[PBEsol] tetragonal uranium iridium silicide (UIr₂Si₂) (space group P4/nmm, tetragonal), (100) surface plane, 4.1 Å thin film (remark: not the ground state): surface energy σ = 1.9 J m⁻²
[PBEsol] (11-20)-oriented trigonal intermetallic Pt₂NiAgAl₆ surface (space group P3m1, trigonal), 4.2 Å thin film: surface energy σ = 1.5 J m⁻²
[HISS] orthorhombic magnesium cobalt arsenide (MgCoAs) (space group Pnma, orthorhombic), (010) surface plane, 9.8 Å thin film (remark: doubtful: it includes the strain energy of another functional's geometry): surface energy σ = 1.2 J m⁻²
[MACE-MPA-0 (machine-learned potential)] (10-10)-oriented hexagonal intermetallic CoIn₆Bi₂ surface (space group P-62m, hexagonal), 13.8 Å thin film: surface energy σ = 0.3 J m⁻²
[SG4] (10-10)-oriented hexagonal intermetallic MgIn₂ surface (space group P-62m, hexagonal), 14.5 Å thin film (remark: doubtful: it includes the strain energy of another functional's geometry): surface energy σ = 0.7 J m⁻²
[HSE06] trigonal hafnium zirconium nitride (Hf₂Zr₃N₄) (space group P-3m1, trigonal), (10-10) surface plane, 11.1 Å thin film (remark: doubtful: it includes the strain energy of another functional's geometry): surface energy σ = 2.5 J m⁻²
[r2SCAN] (001)-oriented tetragonal intermetallic YNi₂Zn₄ surface (space group P4₂/mnm, tetragonal), 8.0 Å thin film: surface energy σ = 1.5 J m⁻²
[PBEsol] hexagonal hafnium nitride (HfN) (space group P6₃/mmc, hexagonal), (10-10) surface plane, 8.1 Å thin film: surface energy σ = 2.4 J m⁻²
[r2SCAN] V6W5Mo (space group Immm), (001) surface, 12.9 Å film: surface energy σ = 3.1 J m⁻²
[r2SCAN] HfNbPd (space group P4/nmm), (100) surface, 8.5 Å film: surface energy σ = 2.3 J m⁻²
[LDA] (110)-oriented tetragonal intermetallic MgSc₃Ru₂ surface (space group P4/mmm, tetragonal), 6.8 Å thin film (remark: doubtful: it includes the strain energy of another functional's geometry): surface energy σ = 1.8 J m⁻²
[r2SCAN+SOC] (110)-oriented tetragonal intermetallic TiRhCu surface (space group I4mm, tetragonal), 8.9 Å thin film (remark: doubtful: it includes the strain energy of another functional's geometry): surface energy σ = 2.0 J m⁻²